Within r2SCAN on HSE06 geometries, Be on Zr's site in monoclinic ZrO2 [P21/c] (charge -1, spin 1/2, about C1 symmetry, nucleus: Zr with 7 O at 2.03 to 2.29 Å, 4.25 Å from the atom with the most spin) (remark: this charge is never the stable one; the isotropic part is numerically unsure by about 3 MHz; the isotropic part lacks core polarization; in a test radical the isotropic part was over 25% off the all-electron value) is found to have an isotropic component of the ⁹¹Zr hyperfine tensor of -23.4 MHz.